amorphous InGaZnO4, In atom (bonded to 6 O; to 5 O without the defect; 3.70 Å from the defect) at an O vacancy holding one H (charge -1; as H on metal; the missing O was bonded to 1 In, 2 Ga and 1 Zn; nearest metals Ga at 1.8 Å, Ga at 2.1 Å, In at 2.3 Å, Zn at 2.4 Å and In at 3.7 Å) by r²SCAN (remark: not checked against measurements; a learned potential made the glass; metals trap two of the electrons, and in HSE06 such forms are almost never as stable as charge +1; without the cell's charged background, about 0.2 eV higher per unit of positive charge; with the core hole its sign may differ) => In 1s binding energy shift in the initial-state approximation, relative to the In mean in the pristine film -0.48 eV, In 1s BE shift (initial state only, same atom, defective minus pristine) -0.33 eV